First-principles data

Compound	Symmetry	Theory	Result
YMgCuP2	P3m1	r2SCAN+rVV10	density 4.23 g/cm^3; E<sub>compound</sub> − E<sub>competing</sub> phases 3 meV atom⁻¹; E<sub>coh</sub> 4.53 eV atom⁻¹
orthorhombic TaCoAs	Pnma	DFT-r2SCAN	density 12.65 g/cm^3; E<sub>coh</sub> 5.56 eV atom⁻¹; DOS at E<sub>F</sub> 0.40 per eV per atom